Relaxed structures from a DFT study of interstitial Al at the 1/2⟨110⟩ edge dislocation in Al (Fm-3m)

They can include metastable forms and reference structures, such as a clean host or a free molecule. Learned potentials proposed many of the starting structures, and made any amorphous part.

The defect in the perfect supercell (Al289), relaxed in PBEsol with the first 46 atoms held:
289
Lattice="22.7141 0 0 11.357 20.8642 0 0 0 9.8355" pbc="T T T"
Al 5.679 6.955 0
Al 8.518 6.955 0
Al 11.357 6.955 0
Al 14.196 6.955 0
Al 9.937 2.318 0.82
Al 18.455 9.273 0.82
Al 21.294 9.273 0.82
Al 24.134 9.273 0.82
Al 8.518 4.637 1.639
Al 11.357 4.637 1.639
Al 19.875 11.591 1.639
Al 22.714 11.591 1.639
Al 9.937 0 2.459
Al 7.098 6.955 2.459
Al 9.937 6.955 2.459
Al 12.777 6.955 2.459
Al 21.294 13.91 2.459
Al 17.036 9.273 3.279
Al 19.875 9.273 3.279
Al 22.714 9.273 3.279
Al 25.553 9.273 3.279
Al 9.937 4.637 4.098
Al 21.294 11.591 4.098
Al 5.679 6.955 4.918
Al 8.518 6.955 4.918
Al 11.357 6.955 4.918
Al 14.196 6.955 4.918
Al 9.937 2.318 5.737
Al 18.455 9.273 5.737
Al 21.294 9.273 5.737
Al 24.134 9.273 5.737
Al 8.518 4.637 6.557
Al 11.357 4.637 6.557
Al 19.875 11.591 6.557
Al 22.714 11.591 6.557
Al 9.937 0 7.377
Al 7.098 6.955 7.377
Al 9.937 6.955 7.377
Al 12.777 6.955 7.377
Al 21.294 13.91 7.377
Al 17.036 9.273 8.196
Al 19.875 9.273 8.196
Al 22.714 9.273 8.196
Al 25.553 9.273 8.196
Al 9.937 4.637 9.016
Al 21.294 11.591 9.016
Al 2.903 0.03 0.002
Al 8.527 0.005 0
Al 11.347 0.008 0.002
Al 14.166 0.018 0.01
Al 16.993 0.057 0.019
Al 8.507 13.833 0.017
Al 14.217 13.89 0.003
Al 22.711 13.906 0.001
Al 25.543 13.902 0.004
Al 28.383 13.9 0.006
Al 22.833 0.285 0.171
Al 4.289 2.338 0.821
Al 7.111 2.327 0.819
Al 12.766 2.329 0.824
Al 15.595 2.345 0.825
Al 18.451 2.32 0.807
Al 1.497 2.44 0.843
Al 21.259 2.381 0.82
Al 7.093 9.257 0.824
Al 9.938 9.262 0.826
Al 12.782 9.262 0.823
Al 15.617 9.27 0.821
Al 26.972 9.274 0.821
Al 12.817 16.204 0.826
Al 15.646 16.219 0.809
Al 18.472 16.22 0.817
Al 21.295 16.222 0.819
Al 24.122 16.223 0.821
Al 26.956 16.224 0.824
Al 29.829 16.238 0.811
Al 10.052 15.937 1.012
Al 11.287 18.547 1.496
Al 5.689 4.646 1.641
Al 14.187 4.648 1.641
Al 17.026 4.645 1.636
Al 19.857 4.667 1.632
Al 22.715 4.673 1.632
Al 11.367 11.56 1.648
Al 14.205 11.579 1.644
Al 17.042 11.584 1.639
Al 25.546 11.587 1.639
Al 28.386 11.583 1.643
Al 17.073 18.545 1.638
Al 19.887 18.545 1.64
Al 22.701 18.545 1.644
Al 14.262 18.55 1.636
Al 2.867 4.683 1.651
Al 8.51 11.554 1.652
Al 25.511 18.549 1.653
Al 28.317 18.558 1.683
Al 31.074 18.636 1.932
Al 21.291 6.976 2.449
Al 1.471 0.01 2.478
Al 4.288 0.012 2.46
Al 7.111 0.004 2.456
Al 12.76 0.007 2.463
Al 15.582 0.016 2.47
Al 21.29 0.028 2.462
Al 18.397 0.064 2.452
Al 4.268 6.969 2.462
Al 15.613 6.957 2.458
Al 18.449 6.966 2.456
Al 24.137 6.97 2.457
Al 9.935 13.786 2.543
Al 12.78 13.89 2.463
Al 15.631 13.896 2.455
Al 18.466 13.903 2.457
Al 24.127 13.904 2.459
Al 26.964 13.905 2.457
Al 29.804 13.895 2.465
Al 22.728 2.349 3.249
Al 2.862 2.337 3.288
Al 5.691 2.327 3.28
Al 8.522 2.321 3.279
Al 11.35 2.324 3.28
Al 14.179 2.331 3.285
Al 19.86 2.346 3.264
Al 17.014 2.35 3.283
Al 5.678 9.271 3.281
Al 8.516 9.258 3.286
Al 11.362 9.258 3.284
Al 14.199 9.267 3.282
Al 11.399 16.229 3.327
Al 14.227 16.206 3.269
Al 17.054 16.219 3.272
Al 19.882 16.224 3.276
Al 22.708 16.225 3.279
Al 25.536 16.221 3.279
Al 28.376 16.226 3.27
Al 31.22 16.192 3.325
Al 12.83 18.546 3.957
Al 4.27 4.645 4.102
Al 7.103 4.639 4.098
Al 12.769 4.642 4.099
Al 15.604 4.649 4.098
Al 18.446 4.655 4.094
Al 21.294 4.689 4.066
Al 24.141 4.653 4.094
Al 9.938 11.538 4.13
Al 7.091 11.575 4.101
Al 12.786 11.572 4.102
Al 15.627 11.579 4.098
Al 18.462 11.586 4.097
Al 24.129 11.589 4.098
Al 26.962 11.583 4.094
Al 15.651 18.542 4.088
Al 18.475 18.546 4.092
Al 21.294 18.545 4.098
Al 24.114 18.545 4.103
Al 32.651 18.546 4.098
Al 26.938 18.55 4.108
Al 29.759 18.546 4.239
Al 2.857 0.002 4.926
Al 5.696 0.006 4.917
Al 8.525 0.002 4.916
Al 11.349 0.003 4.919
Al 14.177 0.009 4.924
Al 17.004 0.021 4.927
Al 19.833 -0.001 4.87
Al 22.726 0.035 4.872
Al 17.033 6.961 4.915
Al 19.87 6.969 4.912
Al 22.716 6.97 4.91
Al 25.554 6.957 4.915
Al 8.504 13.879 4.947
Al 11.372 13.881 4.932
Al 14.218 13.877 4.913
Al 17.053 13.897 4.911
Al 19.882 13.903 4.916
Al 22.71 13.905 4.917
Al 25.541 13.9 4.916
Al 28.37 13.891 4.908
Al 1.428 2.333 5.731
Al 4.269 2.324 5.739
Al 7.106 2.323 5.737
Al 12.766 2.325 5.739
Al 15.6 2.332 5.741
Al 18.452 2.337 5.733
Al 21.297 2.441 5.653
Al 7.095 9.258 5.74
Al 9.941 9.252 5.748
Al 12.783 9.262 5.74
Al 15.619 9.271 5.738
Al 26.964 9.259 5.735
Al 9.942 16.2 5.734
Al 12.834 16.164 5.744
Al 15.649 16.212 5.726
Al 18.472 16.221 5.733
Al 21.296 16.225 5.735
Al 24.122 16.223 5.74
Al 26.944 16.216 5.736
Al 29.761 16.218 5.718
Al 11.514 18.456 6.264
Al 19.864 4.668 6.548
Al 22.722 4.674 6.544
Al 28.365 11.545 6.545
Al 14.272 18.534 6.513
Al 17.078 18.543 6.542
Al 2.846 4.644 6.553
Al 5.686 4.641 6.557
Al 14.189 4.644 6.558
Al 17.027 4.649 6.553
Al 8.517 11.555 6.564
Al 11.375 11.56 6.564
Al 14.206 11.582 6.56
Al 17.045 11.58 6.555
Al 25.543 11.582 6.555
Al 19.888 18.544 6.551
Al 22.702 18.545 6.555
Al 25.516 18.547 6.558
Al 28.327 18.542 6.56
Al 31.301 18.545 6.7
Al 21.178 0.29 7.184
Al 4.276 0.004 7.372
Al 7.11 0.003 7.374
Al 12.759 0.007 7.379
Al 15.586 0.009 7.387
Al 18.414 0.024 7.37
Al 4.259 6.954 7.375
Al 15.615 6.957 7.375
Al 18.45 6.966 7.373
Al 21.294 6.966 7.371
Al 24.139 6.971 7.372
Al 9.972 13.847 7.376
Al 29.735 13.788 7.353
Al 12.781 13.908 7.39
Al 15.636 13.882 7.371
Al 18.465 13.898 7.372
Al 24.121 13.901 7.377
Al 26.944 13.889 7.375
Al 12.761 20.855 7.384
Al 31.112 15.944 8.026
Al 2.85 2.329 8.189
Al 5.689 2.325 8.193
Al 8.521 2.32 8.195
Al 11.35 2.324 8.197
Al 14.181 2.329 8.198
Al 17.014 2.337 8.194
Al 19.839 2.383 8.214
Al 22.725 2.394 8.179
Al 5.672 9.259 8.198
Al 8.516 9.261 8.202
Al 11.362 9.258 8.203
Al 14.203 9.264 8.198
Al 14.238 16.17 8.177
Al 17.066 16.21 8.186
Al 19.885 16.219 8.194
Al 22.705 16.222 8.196
Al 25.519 16.216 8.199
Al 28.328 16.197 8.194
Al 11.298 16.319 8.243
Al 10.765 19.252 8.526
Al 4.266 4.643 9.015
Al 7.102 4.639 9.016
Al 12.77 4.643 9.017
Al 15.605 4.647 9.014
Al 18.435 4.664 9.015
Al 21.292 4.668 9.009
Al 24.147 4.673 9.008
Al 7.085 11.555 9.024
Al 9.94 11.56 9.023
Al 12.796 11.564 9.017
Al 15.627 11.581 9.017
Al 18.461 11.584 9.015
Al 24.13 11.588 9.016
Al 26.966 11.584 9.017
Al 13.102 18.46 9.044
Al 15.756 18.543 8.998
Al 18.506 18.542 9.013
Al 21.295 18.545 9.016
Al 24.083 18.549 9.018
Al 26.833 18.549 9.033
Al 29.487 18.631 8.988
Al 31.825 17.841 9.506
Al 5.713 0.012 9.833
Al 17.029 6.964 9.834
Al 19.87 6.97 9.829
Al 22.716 6.968 9.829
Al 25.56 6.969 9.834
Al 11.393 13.845 9.818
Al 17.051 13.899 9.833
Al 19.881 13.902 9.834
Al 31.29 20.774 9.789

The defect in the perfect supercell (Al289), relaxed in PBEsol with the first 42 atoms held:
289
Lattice="22.7141 0 0 11.357 20.8642 0 0 0 9.8355" pbc="T T T"
Al 11.357 6.955 0
Al 14.196 6.955 0
Al 22.714 13.91 0
Al 7.098 9.273 0.82
Al 9.937 9.273 0.82
Al 15.616 9.273 0.82
Al 11.357 4.637 1.639
Al 19.875 11.591 1.639
Al 22.714 11.591 1.639
Al 25.553 11.591 1.639
Al 9.937 6.955 2.459
Al 12.777 6.955 2.459
Al 21.294 13.91 2.459
Al 24.134 13.91 2.459
Al 8.518 9.273 3.279
Al 14.196 9.273 3.279
Al 22.714 16.228 3.279
Al 12.777 4.637 4.098
Al 21.294 11.591 4.098
Al 24.134 11.591 4.098
Al 26.973 11.591 4.098
Al 11.357 6.955 4.918
Al 14.196 6.955 4.918
Al 22.714 13.91 4.918
Al 7.098 9.273 5.737
Al 9.937 9.273 5.737
Al 15.616 9.273 5.737
Al 11.357 4.637 6.557
Al 19.875 11.591 6.557
Al 22.714 11.591 6.557
Al 25.553 11.591 6.557
Al 9.937 6.955 7.377
Al 12.777 6.955 7.377
Al 21.294 13.91 7.377
Al 24.134 13.91 7.377
Al 8.518 9.273 8.196
Al 14.196 9.273 8.196
Al 22.714 16.228 8.196
Al 12.777 4.637 9.016
Al 21.294 11.591 9.016
Al 24.134 11.591 9.016
Al 26.973 11.591 9.016
Al 5.817 0 0.017
Al 8.568 0.002 0.002
Al 11.358 0 0
Al 5.69 6.965 -0.001
Al 8.524 6.96 0.001
Al 25.573 6.981 0.001
Al 8.499 13.881 -0.001
Al 11.354 13.874 0.008
Al 14.21 13.87 0.011
Al 17.043 13.901 0.003
Al 19.879 13.905 0.001
Al 25.548 13.904 -0.001
Al 28.382 13.898 0.001
Al 30.911 20.776 0.03
Al 12.181 20.155 0.494
Al 1.361 2.224 0.774
Al 7.129 2.335 0.827
Al 9.948 2.325 0.821
Al 12.767 2.323 0.821
Al 15.584 2.33 0.818
Al 18.395 2.347 0.821
Al 4.303 2.373 0.839
Al 12.777 9.264 0.822
Al 18.449 9.286 0.817
Al 21.293 9.285 0.813
Al 24.138 9.287 0.814
Al 26.979 9.282 0.819
Al 12.787 16.148 0.836
Al 9.9 16.16 0.802
Al 15.624 16.214 0.828
Al 18.466 16.218 0.822
Al 21.297 16.224 0.821
Al 24.129 16.222 0.818
Al 26.957 16.218 0.819
Al 29.792 16.209 0.825
Al 21.18 2.602 0.99
Al 2.845 4.636 1.627
Al 8.529 4.646 1.643
Al 14.184 4.644 1.641
Al 5.699 4.662 1.644
Al 17.007 4.657 1.641
Al 22.752 4.699 1.64
Al 8.512 11.578 1.643
Al 11.357 11.575 1.647
Al 14.201 11.574 1.645
Al 17.038 11.591 1.641
Al 28.391 11.588 1.64
Al 17.052 18.539 1.644
Al 19.887 18.541 1.641
Al 22.713 18.542 1.64
Al 25.537 18.538 1.637
Al 28.363 18.538 1.629
Al 31.192 18.521 1.648
Al 14.177 18.553 1.629
Al 19.8 4.76 1.659
Al 11.238 18.251 1.834
Al 32.725 20.862 2.318
Al 4.337 0.01 2.501
Al 7.139 0 2.472
Al 9.95 -0.001 2.463
Al 12.764 -0.001 2.46
Al 15.58 -0.001 2.46
Al 18.392 0.005 2.456
Al 4.267 6.964 2.456
Al 7.106 6.964 2.462
Al 15.605 6.965 2.461
Al 18.428 7.001 2.469
Al 21.294 6.99 2.451
Al 24.152 6.985 2.452
Al 9.926 13.875 2.467
Al 12.783 13.869 2.473
Al 15.623 13.898 2.464
Al 18.462 13.904 2.459
Al 26.968 13.905 2.459
Al 29.803 13.898 2.463
Al 1.581 0.089 2.753
Al 5.713 2.332 3.288
Al 8.534 2.323 3.281
Al 11.359 2.321 3.28
Al 14.183 2.321 3.279
Al 17.008 2.33 3.279
Al 19.826 2.33 3.297
Al 22.721 2.345 3.284
Al 2.899 2.378 3.272
Al 5.681 9.274 3.277
Al 11.357 9.265 3.281
Al 17.028 9.287 3.282
Al 19.874 9.287 3.277
Al 22.718 9.295 3.267
Al 25.561 9.284 3.275
Al 14.204 16.212 3.285
Al 17.044 16.221 3.278
Al 19.881 16.221 3.279
Al 25.545 16.222 3.277
Al 28.379 16.215 3.276
Al 31.229 16.208 3.283
Al 11.358 16.099 3.365
Al 7.114 4.647 4.104
Al 9.947 4.64 4.098
Al 15.606 4.645 4.1
Al 4.281 4.666 4.102
Al 18.435 4.653 4.108
Al 21.283 4.667 4.067
Al 24.149 4.664 4.084
Al 7.095 11.585 4.101
Al 9.934 11.573 4.104
Al 12.778 11.571 4.108
Al 15.618 11.588 4.102
Al 18.458 11.592 4.097
Al 12.789 18.509 4.146
Al 15.632 18.541 4.089
Al 18.474 18.538 4.099
Al 21.3 18.542 4.098
Al 24.128 18.542 4.097
Al 26.955 18.539 4.093
Al 29.781 18.524 4.092
Al 32.61 18.547 4.149
Al 19.823 0.002 4.777
Al 0.001 -0.002 4.918
Al 5.716 0 4.927
Al 8.537 -0.001 4.922
Al 11.358 0 4.918
Al 14.179 0 4.914
Al 5.689 6.965 4.917
Al 8.525 6.958 4.92
Al 17.025 6.963 4.922
Al 19.87 6.969 4.913
Al 22.717 7.007 4.886
Al 25.563 6.974 4.913
Al 8.509 13.888 4.923
Al 14.202 13.892 4.922
Al 17.048 13.899 4.914
Al 19.881 13.905 4.918
Al 25.546 13.905 4.915
Al 28.383 13.898 4.919
Al 28.358 20.861 4.91
Al 11.355 13.852 4.951
Al 14.251 20.859 5.06
Al 1.463 2.314 5.688
Al 4.292 2.338 5.745
Al 7.118 2.324 5.743
Al 9.945 2.322 5.738
Al 12.773 2.321 5.738
Al 15.599 2.325 5.737
Al 18.44 2.321 5.747
Al 21.284 2.352 5.692
Al 12.778 9.263 5.74
Al 18.455 9.275 5.734
Al 21.294 9.288 5.729
Al 24.138 9.288 5.731
Al 26.976 9.278 5.734
Al 15.638 16.209 5.728
Al 18.468 16.217 5.736
Al 21.3 16.224 5.737
Al 24.127 16.224 5.737
Al 26.959 16.216 5.732
Al 29.792 16.196 5.734
Al 9.924 16.197 5.752
Al 12.79 16.194 5.768
Al 22.714 4.762 6.472
Al 14.248 18.532 6.54
Al 28.361 18.53 6.549
Al 5.693 4.648 6.56
Al 8.527 4.642 6.559
Al 14.191 4.642 6.558
Al 17.027 4.642 6.558
Al 19.868 4.649 6.551
Al 2.844 4.654 6.553
Al 8.511 11.579 6.56
Al 11.355 11.563 6.57
Al 14.198 11.573 6.559
Al 17.045 11.576 6.553
Al 28.39 11.589 6.558
Al 11.352 18.516 6.553
Al 17.065 18.532 6.556
Al 19.89 18.54 6.557
Al 22.714 18.543 6.556
Al 25.538 18.54 6.554
Al 31.175 18.482 6.565
Al 32.493 20.771 7.084
Al 29.738 20.853 7.336
Al 7.137 -0.001 7.376
Al 9.952 0 7.375
Al 12.765 0 7.372
Al 15.578 -0.001 7.364
Al 4.269 6.965 7.373
Al 7.104 6.959 7.377
Al 15.61 6.96 7.377
Al 18.449 6.965 7.371
Al 21.289 6.992 7.364
Al 24.146 6.986 7.369
Al 9.921 13.875 7.384
Al 12.778 13.87 7.385
Al 15.644 13.861 7.366
Al 18.468 13.899 7.375
Al 26.965 13.899 7.374
Al 29.805 13.898 7.381
Al 15.682 20.857 7.381
Al 1.349 -0.001 7.519
Al 22.836 2.61 8.002
Al 2.881 2.341 8.189
Al 5.71 2.324 8.207
Al 8.536 2.325 8.198
Al 11.36 2.321 8.196
Al 14.186 2.321 8.195
Al 17.021 2.324 8.191
Al 19.894 2.31 8.206
Al 5.68 9.275 8.195
Al 11.357 9.261 8.199
Al 17.035 9.272 8.195
Al 19.87 9.288 8.19
Al 22.716 9.285 8.19
Al 25.56 9.285 8.193
Al 14.272 16.101 8.177
Al 11.321 16.162 8.196
Al 17.065 16.206 8.195
Al 19.888 16.219 8.196
Al 25.544 16.218 8.193
Al 28.374 16.201 8.192
Al 31.229 16.226 8.209
Al 12.893 18.259 8.847
Al 7.116 4.646 9.017
Al 9.943 4.642 9.018
Al 15.607 4.644 9.013
Al 18.448 4.648 9.008
Al 4.281 4.654 9.012
Al 21.285 4.711 9
Al 24.173 4.701 9.035
Al 7.093 11.581 9.017
Al 9.935 11.573 9.021
Al 12.779 11.574 9.023
Al 15.624 11.576 9.019
Al 18.457 11.592 9.016
Al 15.678 18.515 9.014
Al 18.489 18.533 9.018
Al 21.306 18.54 9.015
Al 24.125 18.538 9.014
Al 26.944 18.528 9.009
Al 29.771 18.489 8.997
Al 32.713 18.637 9.063
Al 21.891 0.708 9.342
Al 16.899 -0.001 9.819
Al 3.162 0.085 9.808
Al 17.03 6.962 9.833
Al 19.862 6.991 9.825
Al 22.719 6.986 9.828
Al 25.505 20.861 9.833
